Computed values

rock-salt LaSb [Fm-3m], (001) surface, 19.4 Å film by DFT (PBE) => density of states within about 0.2 eV of the Fermi energy 0.119 states/eV per atom